Calculated properties

formula	space group	method	Fermi-level density of states [per eV per atom]
CaSc2Pt2	I4/mmm	DFT-r2SCAN	0.68
ZrNi	Pmma	DFT-r2SCAN	0.53
In<sub>3</sub>NiNb<sub>12</sub>	Pmmm, no. 47	DFT-r2SCAN	1.10
In<sub>3</sub>RuLa<sub>2</sub>	P6<sub>3</sub>/mmc, no. 194	DFT-r2SCAN	0.31
Zr<sub>4</sub>SiN<sub>2</sub>	Cmcm, no. 63	DFT-r2SCAN	0.42
Cr2GaC	P63/mmc	DFT-r2SCAN	0.37
Cu<sub>2</sub>Ni<sub>5</sub>Mo	I4/mmm, no. 139	DFT-r2SCAN	0.95
In<sub>3</sub>PdLa<sub>2</sub>CaGe<sub>2</sub>	Amm2, no. 38	DFT-r2SCAN	0.37
CaLa2In2	P4/mbm	DFT-r2SCAN	0.74
PdAg5Au6	C2/m	DFT-r2SCAN	0.26
Sc5Co2In2Ga	P4/mbm	DFT-r2SCAN	0.57
PdRh<sub>2</sub>LaB	P4/mmm, no. 123	DFT-r2SCAN	0.13